[DFT-HSE06] ScAgCuAl in F-43m, cubic, neutral Ag_Al center, 32 atoms per supercell, pure elements as reference (remark: doubtful: it includes the strain energy of another functional's geometry): defect formation energy = 1.11 eV
[MACE-MPA-0 (machine-learned potential)] HfTi2C3 in I4/mmm, tetragonal: lowest ω_opt(Γ) (< 0 if imaginary) = 172.3 cm^-1
[DFT-PBEsol] Sc4Ir7Ge6 in Im-3m, cubic, La_Sc center, substituted fraction x = 1/8: substitution energy = 0.83 eV
[DFT (LDA)] (1 0 0) Pt5Cu4 surface in I4/mmm, tetragonal, d_slab = 12.1 Å: WF = 5.22 eV
[PBEsol+D3] (11-20) CsZnAs surface in P-6m2, hexagonal, d_slab = 6.3 Å (remark: doubtful: it includes the strain energy of another functional's geometry): surface formation energy = 0.56 J m-2
[r2SCAN+rVV10] tetragonal perovskite lead titanate, Ir_Pb center, substituted fraction x = 1/8 (remark: doubtful: the run may have ended in a false, metastable or unconverged electronic or spin state): substitution energy = 4.22 eV
[DFT-PBEsol] V5Cr in P6_3/mmc, hexagonal: lowest ω_opt(Γ) (< 0 if imaginary) = 153.3 cm^-1
[optB88-vdW] CuGaAl in P4/nmm, tetragonal: D(E) averaged from about 0.2 eV below to about 0.2 eV above EF = 0.286 states/eV per atom
[DFT-PBEsol] (11-20) Hf4SbAs2P surface in P-6m2, hexagonal, d_slab = 7.5 Å: surface formation energy = 1.56 J m-2
[DFT-PBEsol] Hf2Zr3TiN6 in C2/m, monoclinic, Sc_Hf center, substituted fraction x = 1/6: D(E) averaged from about 0.4 eV below to about 0.4 eV above EF = 0.357 states/eV per atom
[DFT-r2SCAN] (1 1 0) CrPt5 surface in P4/mmm, tetragonal, d_slab = 7.7 Å: D(E) averaged from about 0.2 eV below to about 0.2 eV above EF = 1.073 states/eV per atom, spin polarization near the Fermi level = 33.64 %, largest local spin magnetic moment μ_spin = 3.749 μB
[DFT-HSE06] Zr3Ge3N8 in Imm2, orthorhombic, neutral Li_i center, simulation box of 28 atoms: calculated largest energy gap near the Fermi level = 1.791 eV, calculated occupied-unoccupied gap = 0.000 eV